Simulation summary

According to r²SCAN, tetragonal AlFe6V (space group P4/mmm) has a formation energy of -0.14 eV per atom. According to r²SCAN, tetragonal AuPt5P (space group P4/mmm) has a formation energy of -0.20 eV per atom. According to r²SCAN, orthorhombic PdPbCsF6 (space group Imma) has a formation energy of -2.24 eV per atom. At the r²SCAN level, tetragonal TiLuSi (space group P4/nmm) shows a formation energy of -0.73 eV per atom. At the r2SCAN+rVV10 level, orthorhombic ULa2Se5 (space group Pnma) shows a formation energy of -2.10 eV per atom. At the r2SCAN+U level, orthorhombic GaFeF5 (space group Immm) shows a formation energy of -2.73 eV per atom. At the r2SCAN+U level, rhombohedral NiTl3K3F8 (space group R-3m) shows a formation energy of -2.37 eV per atom. At the r2SCAN+rVV10 level, triclinic ordered Rb0.5Li0.5SbCl4 (space group P-1) shows a formation energy of -1.43 eV per atom.